First-principles data

We ran r2SCAN on CaHfN2O8 (P-3) (remark: doubtful) and found that its harmonic mean of the directional hole effective masses is 1.770 m_e. We ran r2SCAN+D3(BJ) on C6Al2Cl10N2S4 (P-1) (at 1.5 GPa) and found that its harmonic mean of the directional hole effective masses is 3.210 m_e. We ran HLE17 on γ-magnesium orthogermanate (pressurized to 10 GPa) (remark: doubtful) and found that its harmonic mean of the directional hole effective masses is 1.118 m_e. When Fr2NiH4 (I4/mmm) is calculated with LDA (remark: doubtful), the harmonic mean of the directional hole effective masses is 6.576 m_e. When C7H8Cl2O4 (C2) (pressurized to 2 GPa) is calculated with r2SCAN+D3(BJ)-ATM (remark: doubtful), the harmonic mean of the directional hole effective masses is 7.671 m_e. We ran PBEsol on In7Te10 (R32) (pressurized to 4.5 GPa) and found that its harmonic mean of the directional hole effective masses is 0.966 m_e. When KBaAgHfS4 (P-42c) is calculated with LAK, the harmonic mean of the directional hole effective masses is 1.660 m_e and the median photon energy hν for optical transitions is 6.291 eV. When AtBr2Cl (Cmc21) is calculated with r2SCAN+D3(BJ), the harmonic mean of the directional hole effective masses is 1.440 m_e. We ran GAM on BiAgSeTe (R-3m) (remark: doubtful) and found that its harmonic mean of the directional hole effective masses is 0.453 m_e. We ran vdW-DF-cx on bromoform (CHBr3) (P63) (pressurized to 8 GPa) (remark: doubtful) and found that its harmonic mean of the directional hole effective masses is 0.778 m_e. We ran r2SCAN on BeSnPAs (I212121) and found that its harmonic mean of the directional hole effective masses is 0.202 m_e. We ran HSE06 on strontium aluminum niobate (Sr2AlNbO6) (Fm-3m) ((001) in-plane biaxial strain of -3%) (remark: doubtful) and found that its harmonic mean of the directional hole effective masses is 1.116 m_e. We ran r2SCAN on BeCd5Te6 (P3m1) and found that its harmonic mean of the directional hole effective masses is 0.285 m_e. When C20H12F2N4O4 (C2/c) ((100) in-plane biaxial strain of +1.5%) is calculated with r2SCAN+D3(BJ) (remark: doubtful), the harmonic mean of the directional hole effective masses is 8.410 m_e. When trimethylamine borane (C3H12BN) (R3m) is calculated with r2SCAN+D3(BJ) (remark: doubtful), the harmonic mean of the directional hole effective masses is 3.425 m_e. We ran r2SCAN on SnGe4SiN8 (I-4) (remark: doubtful) and found that its harmonic mean of the directional hole effective masses is 1.489 m_e. We ran LAK on spinel lithium molybdate (remark: doubtful) and found that its harmonic mean of the directional hole effective masses is 1.953 m_e. When anatase TiO2 (I41/amd) is calculated with rMS-RPBEl, the harmonic mean of the directional hole effective masses is 1.470 m_e. Measurements on it find a hole mass of 0.8 m_e (anatase). We ran optB88-vdW on C4H9N5 (C2/c) ((001) in-plane biaxial strain of -1.5%, no out-of-plane cell relaxation) and found that its harmonic mean of the directional hole effective masses is 3.485 m_e, its E_strain is 0.668 meV atom⁻¹ and its mean in-plane stress σ_∥ (positive = tensile) is -0.927 GPa. We ran TPSS on Cs4Au2PSb (Amm2) and found that its harmonic mean of the directional hole effective masses is 1.068 m_e. When CaB2F8 (P-3m1) ((0001) in-plane biaxial strain of +1.6%) is calculated with LDA (remark: doubtful), the harmonic mean of the directional hole effective masses is 5.643 m_e. We ran HLE17 on Pb3CdTe4 (R-3m) and found that its harmonic mean of the directional hole effective masses is 0.291 m_e. When C-type lutetium pyrosilicate (shear strain of +3.38% between the [001] and [010] directions) is calculated with HSE06 (remark: doubtful), the harmonic mean of the directional hole effective masses is 2.489 m_e. When Li14P2N6O3 (P-3) ((0001) in-plane biaxial strain of +2.4%, no out-of-plane cell relaxation) is calculated with PBEsol (remark: doubtful), the harmonic mean of the directional hole effective masses is 2.592 m_e.